compound; symmetry; case; theory; remark; result
Ir; Fm-3m; step along [011] on the (100) surface, unreconstructed, one layer high, from the vicinal (3 -1 1) surface with terraces 4.1 Å wide; r2SCAN+rVV10 on rescaled PBEsol geometries; this method missed its lab check; "step energy per repeat unit along the edge 249 meV; step formation energy β per unit length 91.4 meV/Å"
WSi2; -; step along [001] on the (110) surface, C11b structure, unreconstructed, one layer high, from the vicinal (210) surface with terraces 6.8 Å wide; r2SCAN+rVV10 on rescaled PBEsol geometries; this method missed its lab check; "step energy per repeat unit along the edge 1153 meV; step formation energy β per unit length 147.9 meV/Å"
Mo (molybdenum); Im-3m, No. 229; step edge parallel to [01-1] (vicinal tilt toward (111)) between (211) terraces, unreconstructed, one layer high, from the vicinal (322) surface with terraces 9.0 Å wide; GGA-PBEsol; "the same calculation in r2SCAN+rVV10 missed its lab check; depends on the convention for the terraces' area, here their perpendicular projection"; "step energy per repeat unit along the edge 345 meV; step formation energy β per unit length 78.0 meV/Å"
RuAl (ruthenium aluminide); Pm-3m, No. 221; step edge parallel to [1-11] between (110) terraces, unreconstructed, one layer high, from the vicinal (5 4 -1) surface with terraces 10.9 Å wide; LDA on rescaled PBEsol geometries; the same calculation in r2SCAN+rVV10 missed its lab check; "step energy per repeat unit along the edge 829 meV; step formation energy β per unit length 161.7 meV/Å"
MoSi2 (molybdenum disilicide); -; step edge parallel to [1-11] between (110) terraces, C11b structure, unreconstructed, one layer high, from the vicinal (3 2 -1) surface with terraces 9.8 Å wide, third lowest-energy edge termination in PBEsol at midway chemical potentials, whose least coordinated atom is Mo with 5 neighbours, with 1 fewer Si atom per period than the crystal and its terraces would have; GGA-PBEsol; the same calculation in r2SCAN+rVV10 missed its lab check; "step formation energy per period at chemical potentials midway between the elemental limits 1664 meV; step energy per unit length at chemical potentials midway between the pure-element limits 368.5 meV/Å; step energy per repeat unit under Mo-rich conditions (Δμ_Mo = 0 relative to elemental Mo) 1211 meV; step energy per repeat unit under Si-rich conditions (Δμ_Si = 0 relative to elemental Si) 2116 meV"
CoSi2 (cobalt disilicide); -; A-type step on the (111) surface, fluorite structure, unreconstructed, terrace ending in a whole Si-Co-Si layer, one layer high, from the vicinal (113) surface with terraces 5.4 Å wide, lowest-energy edge termination in PBEsol at midway chemical potentials, whose least coordinated atom is Si with 5 neighbours, with 1 more Si atom per period than the crystal and its terraces would have; GGA-PBEsol; the same calculation in r2SCAN+rVV10 missed its lab check; "step formation energy per period at chemical potentials midway between the elemental limits 889 meV; step energy per unit length at chemical potentials midway between the pure-element limits 236.5 meV/Å; step energy per repeat unit under Co-rich conditions (Δμ_Co = 0 relative to elemental Co) 1326 meV; step energy per repeat unit under Si-rich conditions (Δμ_Si = 0 relative to elemental Si) 451 meV"
NiAl (nickel monoaluminide); Pm-3m, No. 221; step edge parallel to [1-10] between (110) terraces, unreconstructed, one layer high, from the vicinal (5 5 -1) surface with terraces 14.3 Å wide, second lowest-energy edge termination in PBEsol at midway chemical potentials, whose least coordinated atom is Ni with 7 neighbours, with 0.5 fewer Al atoms per period than the crystal and its terraces would have; LDA on rescaled PBEsol geometries; the same calculation in r2SCAN+rVV10 missed its lab check; "step formation energy per period at chemical potentials midway between the elemental limits 949 meV; step energy per unit length at chemical potentials midway between the pure-element limits 236.6 meV/Å; step energy per repeat unit under Ni-rich conditions (Δμ_Ni = 0 relative to elemental Ni) 595 meV; step energy per repeat unit under Al-rich conditions (Δμ_Al = 0 relative to elemental Al) 1304 meV"
Co (cobalt); P6_3/mmc, No. 194; densely packed steps that alternate between A and B on the (0001) facet, unreconstructed, one layer high, from the vicinal (01-18) surface with terraces 8.5 Å wide, mean of two alternating steps; r2SCAN+rVV10 on rescaled PBEsol geometries; this method missed its lab check; "step energy per repeat unit along the edge 470 meV; step formation energy β per unit length 190.5 meV/Å"
Ru (ruthenium); P6_3/mmc, No. 194; step edge parallel to [-12-10] between (10-10) terraces, unreconstructed, terrace ending in a close pair of planes, one layer high, from the vicinal (40-41) surface with terraces 16.9 Å wide, lowest-energy edge termination in PBEsol, whose least coordinated atom is Ru with 8 neighbours; RPBE on rescaled PBEsol geometries; the same calculation in r2SCAN+rVV10 missed its lab check; "step energy per repeat unit along the edge 211 meV; step formation energy β per unit length 77.4 meV/Å"
NiSi2 (nickel disilicide); -; A-type step on the (111) surface, fluorite structure, unreconstructed, terrace ending in a whole Si-Ni-Si layer, one layer high, from the vicinal (113) surface with terraces 5.5 Å wide, lowest-energy edge termination in PBEsol at midway chemical potentials, whose least coordinated atom is Si with 5 neighbours, stoichiometric; GGA-PBEsol; the same calculation in r2SCAN+rVV10 missed its lab check; "step energy per repeat unit along the edge 664 meV; step formation energy β per unit length 174.1 meV/Å"
Rh (rhodium); Fm-3m, No. 225; A-type step on the (111) surface, unreconstructed, one layer high, from the vicinal (557) surface with terraces 13.1 Å wide; GGA-PBEsol; the same calculation in r2SCAN+rVV10 missed its lab check; "step energy per repeat unit along the edge 565 meV; step formation energy β per unit length 211.8 meV/Å"
Cu; Fm-3m; step along [011] on the (100) surface, unreconstructed, one layer high, from the vicinal (7 -1 1) surface with terraces 8.8 Å wide; LDA on rescaled PBEsol geometries; the same calculation in r2SCAN+rVV10 missed its lab check; "step energy per repeat unit along the edge 175 meV; step formation energy β per unit length 70.1 meV/Å"